Task: estimate the r2SCAN meta-GGA result for B2O6SnZn (R-3).
Answer: density 5.20 g/cm³, energy above competing phases 12 meV/atom and cohesive energy 5.61 eV/atom

Q: What does r²SCAN+rVV10 give for BrCdCl (P21/c)?
A: The density is 4.70 g/cm³ and the cohesive energy is 2.61 eV/atom.

Q: What does r²SCAN+rVV10 give for PbLa2I2 (P-3m1)?
A: The density is 6.05 g/cm³, the energy above competing phases is -21 meV/atom and the cohesive energy is 4.27 eV/atom.

Q: What does r2SCAN meta-GGA give for Ag4Dy3Ge4 (Immm)?
A: The density is 9.16 g/cm³, the energy above competing phases is 18 meV/atom and the states at Fermi level is 0.21 per eV per atom.

Q: What does r2SCAN meta-GGA give for Hf2Te (P4/nmm)?
A: The density is 10.56 g/cm³, the energy above competing phases is 14 meV/atom, the cohesive energy is 5.57 eV/atom and the states at Fermi level is 0.56 per eV per atom.

Task: estimate the r²SCAN+rVV10 result for Br4Pb (P-1).
Answer: density 5.29 g/cm³ and cohesive energy 2.40 eV/atom

Q: What does r2SCAN meta-GGA give for C15 Cu2Mg?
A: The density is 5.97 g/cm³, the energy above competing phases is -56 meV/atom, the cohesive energy is 3.30 eV/atom and the states at Fermi level is 0.38 per eV per atom.
Measurements on it find a density of 5.76 g/cm³ (single crystal, 298 K).

Q: What does r2SCAN meta-GGA give for LaLuSSe2 (P21/m)?
A: The density is 6.41 g/cm³, the energy above competing phases is 15 meV/atom and the cohesive energy is 5.57 eV/atom.

Task: estimate the r2SCAN meta-GGA result for rhombohedral O3PbZr (R3c).
Answer: density 7.89 g/cm³, energy above competing phases 33 meV/atom and cohesive energy 6.12 eV/atom
Experimentally, O3PbZr (Pbam) has a density of 8.3 g/cm³.

Task: estimate the DFT (PBE) result for CeOs4Zr (P-3m1).
Answer: density 15.50 g/cm³, energy above competing phases 21 meV/atom, cohesive energy 7.65 eV/atom and states at Fermi level 1.00 per eV per atom

Task: estimate the r2SCAN meta-GGA result for NOPa (P4/nmm).
Answer: density 11.02 g/cm³, energy above competing phases 290 meV/atom and cohesive energy 7.40 eV/atom

Task: estimate the r2SCAN meta-GGA result for alpha-PbO2-type H2Mg.
Answer: density 1.47 g/cm³, energy above competing phases -263 meV/atom and cohesive energy 2.39 eV/atom
Measurements on H2Mg (P42/mnm) find a cohesive energy of 658.3 kJ/mol (298.15 K, atomisation enthalpy at 298 K). Measurements on H2Mg (tetragonal, P42/mnm) find a density of 1.45 g/cm³ (298 K).

Q: What does r2SCAN meta-GGA give for Hg3Pa (Fm-3m)?
A: The density is 14.53 g/cm³, the energy above competing phases is 57 meV/atom, the cohesive energy is 1.94 eV/atom and the states at Fermi level is 0.88 per eV per atom.

Task: estimate the r2SCAN meta-GGA result for OTeU (P4/nmm).
Answer: density 10.20 g/cm³, cohesive energy 5.93 eV/atom and states at Fermi level 0.23 per eV per atom
Measurements on it find a density of 10.55 g/cm³ (tetragonal).

Q: What does r2SCAN meta-GGA give for GeMoSi (P4/nmm)?
A: The density is 7.66 g/cm³, the cohesive energy is 5.00 eV/atom and the states at Fermi level is 0.079 per eV per atom.

Q: What does r2SCAN meta-GGA give for InNdNi4 (F-43m)?
A: The density is 9.25 g/cm³, the energy above competing phases is 18 meV/atom and the states at Fermi level is 0.60 per eV per atom.

Task: estimate the r2SCAN meta-GGA result for β-Zn2P2O7 (C2/m).
Answer: density 4.28 g/cm³, energy above competing phases 7 meV/atom and cohesive energy 4.87 eV/atom
Experiment gives Zn2P2O7 (α, C2/c) a density of 4.13 g/cm³ (single crystal, X-ray density, X-ray diffraction).

Task: estimate the r2SCAN meta-GGA result for BiCd2O6P (Cc).
Answer: density 6.70 g/cm³, energy above competing phases -22 meV/atom and cohesive energy 4.29 eV/atom

Q: What does r²SCAN+U give for cubic F2Sr?
A: The density is 4.30 g/cm³.
Measurements on it find a density of 4.2 g/cm³.

Q: What does r2SCAN meta-GGA give for La3S3Sb (Cc)?
A: The density is 5.69 g/cm³ and the cohesive energy is 5.49 eV/atom.

Q: What does r2SCAN meta-GGA give for GeO4Zr (I41/amd)?
A: The density is 5.35 g/cm³, the energy above competing phases is 20 meV/atom and the cohesive energy is 6.27 eV/atom.

Task: estimate the r²SCAN+rVV10 result for Cl6KMg2Na (R3).
Answer: density 2.34 g/cm³, energy above competing phases 37 meV/atom and cohesive energy 3.55 eV/atom

Q: What does r²SCAN+rVV10 give for Cs2Se3Si (C2/m)?
A: The density is 4.06 g/cm³, the energy above competing phases is -34 meV/atom and the cohesive energy is 3.60 eV/atom.

Task: estimate the r2SCAN meta-GGA result for Mg3Pd (P63cm).
Answer: density 3.88 g/cm³, energy above competing phases 3 meV/atom, cohesive energy 2.72 eV/atom and states at Fermi level 0.45 per eV per atom

Task: estimate the r2SCAN meta-GGA result for Be2F5Tl (P321).
Answer: density 4.61 g/cm³, energy above competing phases 3 meV/atom and cohesive energy 4.89 eV/atom

Task: estimate the r2SCAN meta-GGA result for Cs2H4Mg (I4/mmm).
Answer: density 3.57 g/cm³, energy above competing phases 6 meV/atom and cohesive energy 2.10 eV/atom

Task: estimate the r2SCAN meta-GGA result for Ag2CuIn3Y3 (P-62m).
Answer: density 7.35 g/cm³, energy above competing phases -7 meV/atom, cohesive energy 3.76 eV/atom and states at Fermi level 0.40 per eV per atom

Q: What does r²SCAN+rVV10 give for LiNbTe2 (P63/mmc)?
A: The density is 6.52 g/cm³ and the cohesive energy is 4.13 eV/atom.

Q: What does r2SCAN meta-GGA give for CaLiPtSb (F-43m)?
A: The density is 7.92 g/cm³, the cohesive energy is 3.83 eV/atom and the states at Fermi level is 0.02 per eV per atom.

Q: What does r²SCAN+rVV10 give for CaH4N2 (C2/m)?
A: The density is 1.87 g/cm³, the energy above competing phases is 10 meV/atom and the cohesive energy is 3.72 eV/atom.
As measured, CaH4N2 (I41/amd) has a density of 1.73 g/cm³.

Task: estimate the optB86b-vdW result for F6ScTl (R-3).
Answer: density 5.07 g/cm³ and energy above competing phases 26 meV/atom

Q: What does vdW-DF3-opt2 give for orthorhombic GeS?
A: The density is 4.20 g/cm³ and the energy above competing phases is -87 meV/atom.
When it is measured, the density is 4.24 g/cm³ (orthorhombic).